Calculated properties

Within GGA-PBEsol, cubic BaCl2 (space group Fm-3m) is found to have a static ε_r of 7.5. In the lab, BaCl2 (Pnma) shows a static permittivity of 11.4 (298 K, at 60 MHz).

Within SevenNet-0 (machine-learned potential), AlGa₃P₄ (space group Cm) (+1% (010) biaxial strain) is found to have an average volume per atom of 21.1 Å³ per atom.

L12 PtNi₃ (space group Pm3̄m) was studied in GGA-PBEsol, where its total magnetic moment per atom equals 0.60 μ_B/atom. In experiments on it, the saturation moment per atom is 0.38 μB (Cu3Au type (L1_2), ordered, annealed, ordered; extrapolated to 0 K).

Within HSE, a sheet of WS2 (remark: doubtful: the step to a band edge, which was taken from another method's bands, may not hold here) is found to have a computed band gap E_g of 2.40 eV.

PdSe (space group Fm3̄m) was studied in SCAN (remark: doubtful: it includes the strain energy of another functional's geometry), where its E_form equals -0.23 eV atom⁻¹.

YLa₅O₉ (space group R3) was studied in LDA (remark: doubtful), where its directionally averaged hole effective mass (harmonic mean) equals 2.188 m_0.

Within LDA, TiN (remark: without LO-TO splitting) is found to have an ω_max(Γ) of 554 cm-1.

PtSnZr₂S₈ (space group C2/m) (+2.4% (100) biaxial strain) was studied in GGA-PBE, where its average volume per atom equals 23.8 Å³ per atom.

rock salt LiCl (space group Fm3̄m) was studied in GW (G0W0 from PBE), where its computed band gap E_g equals 8.94 eV. Measurements on it find a band gap of 9.4 eV (rock salt, mostly low-temperature values).

Within GGA-PBEsol, a two-dimensional structure of PtTiSTe₃ (biaxially strained in plane by +0.75%) is found to have a strain energy of 0.746 meV per atom and a mean normal membrane stress (tension positive) of 0.482 N/m.

ZrHfO₄ (space group P4̄m2) was studied in WC, where its computed direct band gap equals 4.379 eV.

Within r2SCAN+D3(BJ), WTaS₂Se₂ (space group P3m1) (-0.5% (0001) biaxial strain) is found to have a density of states within about 0.4 eV of the Fermi energy of 0.318 states/eV per atom, a strain energy of 0.908 meV per atom and an average of the two in-plane principal stresses (tension taken as positive) of -1.331 GPa.